- ordered Hf0.75Ti0.25As0.5P0.5 (P3m1): r2SCAN N(EF) with SOC 0.27 per eV per atom
- GaZn3Au2 (Pmc21): r2SCAN enthalpy of formation -0.15 eV per atom